When As1 In1 Se1 [Pnma] is calculated with vdW-DF3-opt2, the theoretical electronic band gap is 0.57 eV.

When lanthanum bismuth oxide (LaBiO4) [P21/c] is calculated with r2SCAN+rVV10, the density is 7.27 g cm⁻³, the ΔE vs. competing phases is 54 meV per atom and the crystal binding energy relative to isolated atoms is 5.21 eV per atom.

When the (110) facet of Ni4In intermetallic [I4/m] is calculated with r²SCAN, the surface formation energy is 1.80 J/m^2.

We ran PBEsol on yttrium carbide (Y3C2) [Fddd] and found that its density is 4.89 g cm⁻³, its ΔE vs. competing phases is 47 meV per atom and its D(EF) is 0.18 per eV per atom.

When Ba3Y2O6 [I4/mmm] is calculated with r²SCAN, the shear modulus of elasticity is 37 GPa and the Young's modulus is 99 GPa.

When CaTm2Te4 [P2/m] is calculated with r2SCANh (remark: 4f moments left out), the magnetic moment per atom is 0.00 μB/atom.

When cubic CaAuBi is calculated with r2SCANh, the magnetic moment per atom is 0.00 μB/atom.

When BaAu2 intermetallic [P6/mmm] is calculated with r2SCAN+rVV10, the density is 10.65 g cm⁻³, the ΔE vs. competing phases is -62 meV per atom, the crystal binding energy relative to isolated atoms is 4.06 eV per atom and the D(EF) is 0.29 per eV per atom.

We ran r²SCAN on a (310)-oriented Na3OBr antiperovskite surface and found that its surface formation energy is 0.54 J/m^2.

We ran r²SCAN on titanium manganese germanide (Ti2Mn3Ge) [R-3m] (remark: 61% if the elements aren't told apart) and found that its area fraction of the dominant facet family in the Wulff shape is 42 %.

We ran r2SCAN0 on O28 Si7 Tc1 Y8 [Cm] (remark: the magnetic order is undecided) and found that its magnetic moment per atom is 0.02 μB/atom.

We ran r²SCAN on the (131) facet of yttrium nickel silicide (YNi4Si) [Cmmm] (non-spin-polarized) and found that its surface formation energy is 1.99 J/m^2.